Calculated properties

HSE06 run on cubic PbCl3 (Fm-3m, cubic) finished: volume = 39 Å³ per atom
r2SCAN+D4 run on monoclinic AgBrCl (P2_1/m, monoclinic), +2% uniaxial strain along [010] finished: density of states within about 0.2 eV of the Fermi level = 0.726 states/eV per atom
PBEsol run on tetragonal MgPt2Ga (P4/mmm, tetragonal) (remark: without LO-TO splitting) finished: top optical phonon = 304 cm⁻¹
r2SCAN+D3(BJ) run on monoclinic NbPt2S3Se3 (Cm, monoclinic) finished: lowest optical phonon at the zone centre (negative if imaginary) = 66.26 cm⁻¹
r²SCAN run on orthorhombic AcBr2I (Cmcm, orthorhombic) finished: lowest optical phonon at the zone centre (negative if imaginary) = 40.18 cm⁻¹, mean electronic relative permittivity = 4.274, long-wavelength refractive index (mean over directions) = 2.067
PBEsol run on rhombohedral SrPbSn2O6 (R3, rhombohedral), +1.6% uniaxial strain along [0001] finished: static permittivity = 15
LDA run on Mg2Hg4Se5S (Cm), -0.75% biaxial strain in the (100) plane (remark: doubtful: the gap is so narrow that the bands may be crossed or inverted) finished: calculated band gap = 0.1 eV
r²SCAN run on FePTe (P21/c) finished: mean distance from the Te site to its 4 nearest neighbours = 2.577 Å
PBEsol run on AlB2-type tantalum diboride (P6/mmm, hexagonal) finished: density of states within about 0.4 eV of the Fermi level = 0.332 states/eV per atom, Drude plasma energy (mean over directions) = 9.227 eV, Drude plasma energy (in the basal plane) = 9.113 eV, Drude plasma energy (along c) = 9.451 eV, resistivity times mean free path, ρλ (mean over directions) = 5.697 10⁻¹⁶ Ω m², resistivity times mean free path, ρλ (in the basal plane) = 5.770 10⁻¹⁶ Ω m²
PBEsol run on Ba2SrCaTe4 (Cmmm) finished: mean electronic relative permittivity = 6.439, long-wavelength refractive index (mean over directions) = 2.537
HISS run on monoclinic YIn2Te2S2 (Cm, monoclinic), on the lattice of ScIn2Te2S2 finished: calculated band gap = 0.0 eV
PBEsol+SOC run on tetragonal DyIrSi3 (I4mm, tetragonal) finished: density of states within about 0.2 eV of the Fermi level = 1.564 states/eV per atom, largest spin moment on one atom = 4.498 μB, largest orbital moment on one atom, in size = 2.803 μB [measured: ordered moment = 8.7 μB (for Dy, average moment, incommensurate modulated structure, 161Dy Mossbauer)]
PBEsol run on trigonal RuCoPbO6 (P312, trigonal) finished: lowest optical phonon at the zone centre (negative if imaginary) = 69.74 cm⁻¹
PBEsol run on monoclinic HgInSbS (Cm, monoclinic) finished: volume = 30 Å³ per atom
HSE06 run on CdGeAs2 (I-42d), on the lattice of ZnGeAs2 finished: calculated band gap = 1.3 eV [measured: unstrained CdGeAs2 (chalcopyrite, I-42d): band gap = 0.54 eV]
r²SCAN run on orthorhombic SrLaAuSTe2 (Cmcm, orthorhombic), +1.6% biaxial strain in the (001) plane (remark: doubtful) finished: mean electronic relative permittivity = 8.224, long-wavelength refractive index (mean over directions) = 2.868